Simulation summary

unsupported (011) nanosheet comprising 8 cationic layers of orthorhombic Pca21-Hf0.5Zr0.5O2, polarization along the c axis, alternating Hf/Zr layers, coverage of 3 H2O per 37 Å² on each surface by r2SCAN+rVV10 (remark: the same calculation in HSE06 missed its lab check; sensitive to the arrangement of H; the k-mesh can miss a band edge) => bulk-referenced IP on the positive side of the polarization 5.52 eV, bulk-based ionization potential (IP) of the negative polar face 7.82 eV
CH3N* → CH3* + N* on Si-terminated TiSi(210) (b < c < a) by optB88-vdW//rev-vdW-DF2 (remark: the same calculation in rev-vdW-DF2 missed its lab check) => activation energy (E_a) relative to the adsorbed reactant state 1.65 eV
a-HfO2 slab with 6.7 surface OH per nm², tetrakis(dimethylamido)hafnium adsorbed on a full inhibitor layer of methanesulfonic acid (bound by MeSO3H + OH* → CH3SO3* + H2O; 4.2 per nm²), less one molecule per cell,, 1.19 nm² of surface per supercell by transition-state theory on r2SCAN+rVV10 (remark: not checked against measurements; one patch of a glass that a learned potential made; the reference layer relaxed to a lower form; with estimated vibrations) => Arrhenius activation energy for molecular desorption (250 °C) 0.79 eV, log10(A_des / s⁻¹) for molecular desorption at 250 °C 19.1, log10 of the first-order rate constant for molecular desorption in s⁻¹ at 150 °C 9.7, log10 of the first-order rate constant for molecular desorption in s⁻¹ at 250 °C 11.5, log10 of the first-order rate constant for molecular desorption in s⁻¹ at 350 °C 12.7
the reaction MoH2(cyclo[C(CHCH3)CHCHCHCH])(EtCp)* → MoH2(EtCp)* + cyclo[C(CHCH3)CHCHCHCH]* on Mo(110) by harmonic transition-state theory on optB88-vdW//rev-vdW-DF2 (remark: the same calculation in rev-vdW-DF2 missed its lab check on barriers) => lg(k_fwd/s⁻¹) at 200 °C 11.0, lg(k_fwd/s⁻¹) at 300 °C 11.4, lg(k_fwd/s⁻¹) at 400 °C 11.6, log10 of the reverse rate constant in s⁻¹ at 300 °C, per site at unit coverages 7.6